Computed values

Compound & Symmetry & System & Functional & Remark & e²qQ/h (⁹¹Zr) [MHz] \\
\hline
ordered Hf$_{0.5}$Zr$_{0.5}$O$_{2}$ & Pc, #7 & rhodium incorporated on the hafnium sublattice, polar orthorhombic phase, Hf and Zr in alternate (001) planes, charge 0, spin 1/2, about C1 symmetry, nucleus: Zr with 7 O at 2.06 to 2.29 Å, 3.62 Å from the atom with the most spin & PBEsol on HSE06 geometries & not checked against measurements & 16.2 \\
monoclinic ZrO$_{2}$ & P2$_{1}$/c, #14 & fluorine–fluorine complex (F$_{i}$–F$_{O}$), charge -1, spin 1/2, on the O site with 3 Zr at a mean 2.09 Å, about C1 symmetry, nucleus: Zr with 6 O at 2.03 to 2.30 Å and 1 F at 2.34 Å, 3.42 Å from the atom with the most spin & PBEsol on HSE06 geometries & not checked against measurements & -41.0 \\